First-principles data

Compound & Case & Theory & Remark & ²H quadrupole coupling constant C_Q [MHz] & η (EFG) \\
\hline
Ga2O3 (amorphous) & H atom (neighbours Ga at 1.60 Å (which has 4 O), Ga at 2.14 Å (5 O), Ga at 2.19 Å (4 O); nearest O at 2.54 and 2.56 Å; H at 2.15 Å) at an O vacancy holding two H (charge 0; as two H on metals; the missing O was bonded to 3 Ga; nearest metals Ga at 1.7 Å, Ga at 1.9 Å, Ga at 2.1 Å, Ga at 2.9 Å and Ga at 3.2 Å) & r2SCAN & such values missed their lab check, which had only other elements; a learned potential made the glass & 0.070 & 0.20 \\
a-InGaZnO (In:Ga:Zn = 1:3:2) & H atom (neighbours Ga at 1.62 Å (which has 4 O); nearest O at 2.45 and 2.46 Å) at an O vacancy holding one H (charge +1; as H on metal; the missing O was bonded to 3 Ga and 1 Zn; nearest metals Ga at 1.8 Å, Ga at 2.2 Å, Ga at 2.3 Å, Zn at 2.3 Å and Ga at 2.9 Å) & r2SCAN & such values missed their lab check, which had only other elements; a learned potential made the glass & 0.061 & 0.11 \\
InGaZnO4 (amorphous) & H atom (of a hydroxyl; nearest O at 0.982 and 1.90 Å; its O has Ga at 1.90 Å (which has 4 O), In at 2.32 Å (6 O)) at interstitial H (charge -1; as a hydroxyl; nearest metals Ga at 2.4 Å, Zn at 2.6 Å, In at 2.8 Å, Ga at 3.1 Å and Zn at 3.3 Å) & LAK on r2SCAN geometries & such values missed their lab check, which had only other elements; a learned potential made the glass; metals trap two of the electrons, and in HSE06 such forms are almost never as stable as charge +1; includes a lasting rearrangement of the glass & 0.242 & 0.10 \\
a-InGaZnO (In:Ga:Zn = 1:2:1) & H atom (neighbours In at 1.79 Å (which has 5 O), Zn at 2.02 Å (4 O); nearest O at 2.32 and 2.55 Å) at an O vacancy holding two H (charge 0; as two H on metals; the missing O was bonded to 1 In, 2 Ga and 1 Zn; nearest metals Zn at 1.9 Å, Ga at 2.0 Å, In at 2.2 Å, Ga at 3.0 Å and Ga at 3.2 Å) & r2SCAN & such values missed their lab check, which had only other elements; a learned potential made the glass; includes a lasting rearrangement of the glass & 0.044 & 0.27 \\
a-InGaZnO (In:Ga:Zn = 2:1:1) & H atom (of a hydroxyl; nearest O at 0.996 and 1.68 Å; its O has Zn at 2.02 Å (which has 4 O), Zn at 2.09 Å (5 O), In at 2.17 Å (6 O)) at interstitial H (charge +1; as a hydroxyl; nearest metals Zn at 2.4 Å, In at 2.6 Å, Zn at 2.6 Å, Ga at 2.7 Å and In at 2.8 Å) & HSE06 on r2SCAN geometries & such values missed their lab check, which had only other elements; a learned potential made the glass; includes a lasting rearrangement of the glass & 0.199 & 0.03 \\
a-InGaZnO (In:Ga:Zn = 2:2:1) & H atom (of a hydroxyl; nearest O at 0.986 and 1.69 Å; its O has Ga at 1.83 Å (which has 4 O), In at 2.18 Å (5 O)) at interstitial H (charge +1; as a hydroxyl; nearest metals Ga at 2.3 Å, Ga at 2.5 Å, Zn at 2.6 Å, In at 2.7 Å and Zn at 3.2 Å) & LAK on r2SCAN geometries & such values missed their lab check, which had only other elements; a learned potential made the glass & 0.222 & 0.08 \\
amorphous oxide of Ga and Zn in the atomic ratio 1:5 & H atom (neighbours Ga at 1.60 Å (which has 4 O), Zn at 1.77 Å (4 O); nearest O at 2.61 and 2.72 Å) at an O vacancy holding one H (charge -1; as H on metal; the missing O was bonded to 2 Ga and 1 Zn; nearest metals Ga at 1.7 Å, Zn at 1.8 Å, Ga at 2.5 Å, Zn at 3.1 Å and Zn at 3.3 Å) & HSE06 on r2SCAN geometries & such values missed their lab check, which had only other elements; a learned potential made the glass; metals trap two of the electrons, and in HSE06 such forms are almost never as stable as charge +1 & 0.098 & 0.02 \\
a-InGaZnO (In:Ga:Zn = 1:1:2) & H atom (neighbours Zn at 1.82 Å (which has 5 O), In at 1.93 Å (4 O); nearest O at 2.48 and 2.50 Å) at interstitial H (charge -1; as H on metal; nearest metals Zn at 1.8 Å, In at 1.9 Å, Zn at 2.9 Å, Ga at 3.0 Å and Zn at 3.2 Å) & r2SCAN & such values missed their lab check, which had only other elements; a learned potential made the glass; usually not the lowest form at this charge & 0.032 & 0.70 \\
a-InGaZnO (In:Ga:Zn = 3:1:1) & H atom (of a hydroxyl; nearest O at 0.972 and 2.21 Å; its O has Ga at 1.94 Å (which has 4 O), Zn at 2.06 Å (4 O)) at interstitial H (charge +1; as a hydroxyl; nearest metals Ga at 2.4 Å, Zn at 2.7 Å, Zn at 2.8 Å, Zn at 2.9 Å and Ga at 3.0 Å) & LAK on r2SCAN geometries & such values missed their lab check, which had only other elements; a learned potential made the glass & 0.282 & 0.04 \\
amorphous In-Ga-Zn oxide (In:Ga:Zn = 2:1:2) & H atom (of a hydroxyl; nearest O at 0.993 and 1.82 Å; its O has In at 2.21 Å (which has 6 O), In at 2.32 Å (6 O), In at 2.34 Å (5 O)) at interstitial H (charge +1; as a hydroxyl; nearest metals In at 2.5 Å, Ga at 2.7 Å, In at 2.7 Å, In at 2.9 Å and Ga at 2.9 Å) & HSE06 on r2SCAN geometries & such values missed their lab check, which had only other elements; a learned potential made the glass & 0.217 & 0.05 \\
amorphous oxide of In and Ga in the atomic ratio 1:1 & H atom (of a hydroxyl; nearest O at 0.980 and 2.09 Å; its O has Ga at 1.89 Å (which has 4 O), In at 2.30 Å (6 O), In at 2.46 Å (5 O)) at interstitial H (charge -1; as a hydroxyl; nearest metals Ga at 2.4 Å, In at 2.6 Å, In at 2.7 Å, Ga at 2.8 Å and Ga at 2.9 Å) & HSE06 on r2SCAN geometries & such values missed their lab check, which had only other elements; a learned potential made the glass; the structure isn't a minimum in HSE06; metals trap two of the electrons, and in HSE06 such forms are almost never as stable as charge +1; includes a lasting rearrangement of the glass & 0.255 & 0.06 \\
amorphous In-Zn oxide (In:Zn = 1:3) & H atom (of a hydroxyl; nearest O at 1.030 and 1.49 Å; its O has Zn at 1.95 Å (which has 4 O), Zn at 1.98 Å (4 O), In at 2.28 Å (4 O)) at interstitial H (charge -1; as a hydroxyl; nearest metals Zn at 2.3 Å, Zn at 2.3 Å, Zn at 2.4 Å, Zn at 2.5 Å and Zn at 2.7 Å) & HSE06 on r2SCAN geometries & such values missed their lab check, which had only other elements; a learned potential made the glass; it may ionize in a larger cell; metals trap two of the electrons, and in HSE06 such forms are almost never as stable as charge +1; includes a lasting rearrangement of the glass & 0.132 & 0.10 \\
amorphous oxide of Ga and Zn in the atomic ratio 2:1 & H atom (neighbours Ga at 1.57 Å (which has 3 O); nearest O at 2.38 and 2.42 Å) at an O vacancy holding one H (charge -1; as H on metal; the missing O was bonded to 2 Ga and 1 Zn; nearest metals Ga at 1.4 Å, Zn at 1.5 Å, Ga at 2.1 Å, Zn at 3.1 Å and Ga at 3.3 Å) & LAK on r2SCAN geometries & such values missed their lab check, which had only other elements; a learned potential made the glass; metals trap two of the electrons, and in HSE06 such forms are almost never as stable as charge +1 & 0.079 & 0.12 \\
amorphous oxide of Ga and Zn in the atomic ratio 5:1 & H atom (neighbours Ga at 1.55 Å (which has 3 O); nearest O at 2.60 and 2.72 Å) at an O vacancy holding one H (charge +1; as H on metal; the missing O was bonded to 3 Ga; nearest metals Ga at 2.0 Å, Ga at 2.4 Å, Ga at 2.5 Å, Ga at 3.1 Å and Zn at 3.5 Å) & HSE06 on r2SCAN geometries & such values missed their lab check, which had only other elements; a learned potential made the glass & 0.081 & 0.10 \\
amorphous oxide of In and Zn in the atomic ratio 5:1 & H atom (of a hydroxyl; nearest O at 1.001 and 1.68 Å; its O has In at 2.14 Å (which has 5 O), In at 2.22 Å (6 O), In at 2.33 Å (5 O)) at interstitial H (charge +1; as a hydroxyl; nearest metals In at 2.5 Å, In at 2.6 Å, In at 2.7 Å, In at 2.9 Å and In at 3.0 Å) & LAK on r2SCAN geometries & such values missed their lab check, which had only other elements; a learned potential made the glass & 0.188 & 0.02 \\
amorphous oxide of In and Ga in the atomic ratio 1:2 & H atom (neighbours Ga at 1.66 Å (which has 3 O), In at 1.97 Å (5 O); nearest O at 2.61 and 2.69 Å) at an O vacancy holding one H (charge +1; as H on metal; the missing O was bonded to 2 In and 1 Ga; nearest metals Ga at 1.9 Å, In at 2.2 Å, In at 2.4 Å, Ga at 3.0 Å and Ga at 3.4 Å) & LAK on r2SCAN geometries & such values missed their lab check, which had only other elements; a learned potential made the glass & 0.071 & 0.25 \\
amorphous In-Ga-Zn oxide (In:Ga:Zn = 3:1:2) & H atom (of a hydroxyl; nearest O at 0.987 and 1.75 Å; its O has Zn at 2.01 Å (which has 4 O), Ga at 2.04 Å (5 O), Zn at 2.23 Å (5 O)) at interstitial H (charge +1; as a hydroxyl; nearest metals In at 2.5 Å, Zn at 2.5 Å, Zn at 2.5 Å, Ga at 2.7 Å and Ga at 3.0 Å) & r2SCAN & such values missed their lab check, which had only other elements; a learned potential made the glass & 0.224 & 0.09 \\
amorphous In-Ga-Zn oxide (In:Ga:Zn = 5:1:3) & H atom (neighbours Ga at 1.61 Å (which has 4 O), Zn at 1.78 Å (3 O); nearest O at 2.26 and 2.57 Å) at an O vacancy holding one H (charge -1; as H on metal; the missing O was bonded to 1 Ga and 2 Zn; nearest metals In at 1.6 Å, In at 1.8 Å, Zn at 1.9 Å, Zn at 3.5 Å and In at 3.6 Å) & r2SCAN & such values missed their lab check, which had only other elements; a learned potential made the glass; it may ionize in a larger cell; metals trap two of the electrons, and in HSE06 such forms are almost never as stable as charge +1 & 0.081 & 0.25 \\
a-InGaZnO (In:Ga:Zn = 2:3:1) & H atom (neighbours Ga at 1.59 Å (which has 3 O), In at 1.86 Å (5 O); nearest O at 2.64 and 2.64 Å) at an O vacancy holding one H (charge -1; as H on metal; the missing O was bonded to 2 In and 1 Ga; nearest metals Ga at 1.8 Å, In at 2.2 Å, In at 2.2 Å, Ga at 3.4 Å and In at 3.5 Å) & r2SCAN & such values missed their lab check, which had only other elements; a learned potential made the glass; it may ionize in a larger cell; metals trap two of the electrons, and in HSE06 such forms are almost never as stable as charge +1; includes a lasting rearrangement of the glass & 0.110 & 0.08 \\
amorphous oxide of In and Ga in the atomic ratio 3:1 & H atom (neighbours Ga at 1.55 Å (which has 3 O); nearest O at 2.52 and 2.55 Å) at an O vacancy holding one H (charge -1; as H on metal; the missing O was bonded to 1 In and 2 Ga; nearest metals Ga at 1.7 Å, Ga at 1.9 Å, In at 2.0 Å, In at 3.2 Å and Ga at 3.2 Å) & LAK on r2SCAN geometries & such values missed their lab check, which had only other elements; a learned potential made the glass; it may ionize in a larger cell; metals trap two of the electrons, and in HSE06 such forms are almost never as stable as charge +1 & 0.080 & 0.06 \\
amorphous In-Ga-Zn oxide (In:Ga:Zn = 4:1:1) & H atom (of a hydroxyl; nearest O at 0.992 and 1.80 Å; its O has Zn at 2.02 Å (which has 4 O), In at 2.25 Å (5 O), In at 2.40 Å (5 O)) at interstitial H (charge +1; as a hydroxyl; nearest metals Zn at 2.5 Å, In at 2.6 Å, Ga at 2.6 Å, In at 2.7 Å and In at 3.0 Å) & LAK on r2SCAN geometries & such values missed their lab check, which had only other elements; a learned potential made the glass & 0.215 & 0.03 \\
a-InGaZnO (In:Ga:Zn = 1:3:6) & H atom (neighbours Ga at 1.59 Å (which has 3 O), Zn at 2.05 Å (4 O); nearest O at 2.51 and 2.65 Å) at an O vacancy holding one H (charge +1; as H on metal; the missing O was bonded to 2 Ga and 2 Zn; nearest metals Ga at 1.8 Å, Ga at 2.3 Å, Zn at 2.3 Å, Zn at 2.5 Å and Zn at 3.2 Å) & HSE06 on r2SCAN geometries & such values missed their lab check, which had only other elements; a learned potential made the glass & 0.070 & 0.23 \\
a-InGaZnO (In:Ga:Zn = 5:1:6) & H atom (neighbours In at 1.85 Å (which has 4 O), Zn at 1.87 Å (4 O); nearest O at 2.67 and 2.73 Å) at an O vacancy holding one H (charge -1; as H on metal; the missing O was bonded to 1 In, 1 Ga and 2 Zn; nearest metals Zn at 2.0 Å, In at 2.1 Å, Zn at 2.3 Å, Ga at 2.4 Å and Zn at 2.9 Å) & HSE06 on r2SCAN geometries & such values missed their lab check, which had only other elements; a learned potential made the glass; it may ionize in a larger cell; metals trap two of the electrons, and in HSE06 such forms are almost never as stable as charge +1 & 0.037 & 0.76 \\
In2O3 (amorphous) & H atom (of a hydroxyl; nearest O at 0.980 and 2.02 Å; its O has In at 2.22 Å (which has 4 O), In at 2.28 Å (5 O), In at 2.47 Å (6 O)) at an O vacancy holding two H (charge +2; as one H on metal and a hydroxyl; the missing O was bonded to 4 In; nearest metals In at 2.0 Å, In at 2.1 Å, In at 2.7 Å, In at 2.8 Å and In at 3.8 Å) & LAK on r2SCAN geometries & such values missed their lab check, which had only other elements; a learned potential made the glass & 0.257 & 0.06 \\